First-principles data

## heavily thallium-doped ZnO (P63mc, 6.25% of the zinc replaced, 2.6×10²¹ dopant atoms/cm³), periodically doped with neutral impurities, r2SCAN cell parameters from before doping, excluding SOC
TASK on r²SCAN geometries results
remark: not checked against measurements; its carriers are neither clearly free nor bound
calculated VBM-referenced mean energy of the in-gap impurity band (IB) for majority spin: 1.80 eV
calculated offset from the valence band maximum to the bottom of the majority-spin in-gap dopant band: 0.88 eV
calculated height of the majority-spin in-gap dopant band top above the VB edge: 2.11 eV
occupied fraction of the impurity-derived majority-spin gap states: 79 %
degree of localisation on Tl of the majority-spin impurity band in the gap: 34 %
weight on the first coordination shell of Tl of the majority-spin impurity band (IB) within the bandgap: 48 %

## NbC (Fm-3m, #225), Li interstitial migration
r²SCAN results
net Bader charge of the Li atom in the transition state: 0.77 e
magnetic moment of Li at the transition state: 0 μ_B
V$_{rel}$ (saddle point): 10.4 Å3
shortest Li–C separation in the transition-state geometry: 1.76 angstrom
shortest Li–Nb separation in the transition-state geometry: 2.02 angstrom